- As2O5 (space group P212121), interstitial H, in equilibrium with the phases into which the crystal would decompose: r2SCAN with HSE06 band edges (remark: further charges may be stable) energy of defect formation with the Fermi level at the gap centre 0.04 eV
- LiNbO$_2$ (space group R3m), vacancy on the Li sublattice ($\mathrm{V_{Li}}$), Δμ at the growth limit of lowest defect ΔH$_f$: r2SCAN with HSE06 band edges energy of defect formation with the Fermi level at the gap centre -0.58 eV